According to r2SCAN+rVV10, the reaction O-H* + InMe3 → O-InMe2* + CH4 (first ligand exchange) on hydroxylated monoclinic-phase ZrO2(-111) slab with 2.3 on-top OH, 2.3 bridging OH and 2.3 H2O per nm² (1.33 nm² supercell) (remark: this method missed its lab check on barriers) has an E_TS − E(separated reactants) of -0.54 eV and an activation energy of the reverse reaction starting from the adsorbed products of 1.92 eV.
According to PBE0-D3(BJ) on r2SCAN+rVV10 geometries, the reaction Si-O + H2 → Si-H + H-O of one molecule with one Si-O bond in borosilicate glass (Si30B8O72 model, Si:B = 15:4) (at a typical Si–O–Si linkage of 126°, breaking bond 1.63 Å, target Si bonded to 4 O, leaving O to 2 Si) (remark: barely checked against measurements; the glass is a bond-switching model; probably about 0.2 eV too low, to judge by coupled cluster on molecules) has an energy of the transition state with respect to the separated reactants (free molecule and glass) of 2.60 eV and a transition-state energy above the molecule's lowest state beside the bond of 2.68 eV.
According to r2SCAN+rVV10, the reaction As-Se + HF → As-F + H-Se of one molecule with one As-Se bond in vitreous As2Se3 (one site picked for a low-lying product, d(As–Se) = 2.43 Å, ∠As–Se–As = 88°, attacked As bound to 3 Se, leaving Se to 2 As) (remark: barely checked against measurements; a learned potential made the glass; other bonds change too; probably about 0.2 eV too low, to judge by coupled cluster on molecules; the highest of 3 saddles) has an energy of the transition state with respect to the separated reactants (free molecule and glass) of 1.01 eV and a transition-state energy above the molecule's lowest state beside the bond of 1.46 eV.
According to HSE06-D3(BJ)//r2SCAN+rVV10, the etch step Cl(g) → Cl (on its neighbour Si), with none of the surface's bonds parted (the first reaction of Cl• near the Ge-Si back bond of (*Si)2(*SiCl)GeCl) on Si0.5Ge0.5(100)(2×1) with one Cl per dimer atom (near the site: one Si atom starts bonded to Si at 2.35, Ge at 2.38, Ge at 2.40, Ge at 2.40 Å, 1.22 nm² cell) (remark: this method missed its lab check on barriers; another bond may react more easily; its electronic state is in doubt; one random arrangement of the alloy; semilocal DFT tends to lower or remove radicals' barriers; the etchant has already bound at the start; the saddle may be that of another motion; without the halogen atom's spin-orbit coupling) has an E_TS − E_separated reactants of -1.31 eV.
According to rev-vdW-DF2//r2SCAN+rVV10, the etch step (*N)2(*NH)Si(NH2) + HF(g) + MeOH(g) → (*N)2(*NH)SiF + CH3OH(g) + NH3(g) (HF replacing NH2, with MeOH as the proton's relay) on β-Si3N4(0001) surface with 6.0 NH2 and 6.0 NH groups per nm² (1.50 nm² supercell) (remark: r2SCAN+rVV10 missed its lab check on barriers) has an E_TS − E_separated reactants of -0.18 eV and an E_a,rev (from the adsorbed products) of 1.49 eV.
At the r2SCAN on r2SCAN+rVV10 geometries level, the reaction Si-O + H2S → Si-SH + H-O of one molecule with one Si-O bond in fluorosilicate glass (SiOF) with 7% F (modelled as Si36F8O68) (lowest found in a search over such bonds) (remark: barely checked against measurements; the glass is a bond-switching model; probably about 0.2 eV too low, to judge by coupled cluster on molecules) shows an energy of the transition state with respect to the separated reactants (free molecule and glass) of 1.59 eV.
According to r2SCAN+rVV10, the etch step (*NH)2(*O)Si(OH) + HF(g) + NH3(g) → (*NH)(*O)SiF(OH) + *NH2 + NH3(g) (HF breaking the Si-N back bond, with NH3 as the proton's relay) on amorphous Si2N2O with 1.7 NH2, 3.4 OH and 3.4 NH per nm² (at the Si that starts bonded to O at 1.62, O at 1.66, N at 1.70 and N at 1.73 Å, whose 1.73 Å bond breaks, 1.18 nm² cell) (remark: this method missed its lab check on barriers; a higher saddle may lie on the way; its edge-sharing tetrahedra may be unusually reactive; one patch of a glass that a learned potential made; one site of one small amorphous model; the surface is metastable, as it has a lower form) has an energy of the transition state with respect to the infinitely separated reactants of -0.68 eV and a reverse barrier height measured from the adsorbed product state of 0.81 eV.
At the PBE0-D3(BJ) on r2SCAN+rVV10 geometries level, the reaction Ge-Se + H2 → Ge-H + H-Se of one molecule with one Ge-Se bond in vitreous GeSe (at a typical bond of length 2.4 Å, where the Ge under attack has 2 Se and 2 Ge neighbors and the departing Se has 2 Ge, at 96° to the bond) (remark: barely checked against measurements; a learned potential made the glass; probably about 0.2 eV too low, to judge by coupled cluster on molecules) shows an energy of the transition state with respect to the separated reactants (free molecule and glass) of 2.15 eV and a transition-state energy above the molecule's lowest state beside the bond of 2.17 eV.